Calculations on an O atom (bonded to 4 In; 3.93 Å from the defect) at an O vacancy holding one H (charge +1; as H on metal; the missing O was bonded to 3 In and 1 Zn; nearest metals Zn at 2.0 Å, In at 2.1 Å, In at 2.2 Å, In at 2.8 Å and In at 3.5 Å) in amorphous In-Zn mixed oxide with a molar In-to-Zn ratio of 2:1 with DFT-r2SCAN (remark: such values missed their lab check; a learned potential made the glass) yield a quadrupole coupling C_Q of ¹⁷O of 0.55 MHz and a field-gradient asymmetry η of 0.34.
Calculations on the band of the bend of OH bonded to Si (mixed with the Si-O stretch of OH bonded to Si; motion of the slab's own bonds; the higher in wavenumber of 2 such; 2 modes per cell) at the reacting site before the step O-SiMe3* + MoO2Cl2 → O-MoO2Cl* + SiMe3Cl (earlier: SiMe3(NMe2) binds at O-H and loses NMe2 as HNMe2) on α-cristobalite SiO2(101) slab bearing 4.9 single silanols (≡Si-OH) per square nanometer of surface (1.6 nm² surface cell) with r²SCAN+rVV10 (remark: such values missed their lab check in r2SCAN+rVV10) yield a harmonic wavenumber (intensity-weighted mean) of 976 cm-1.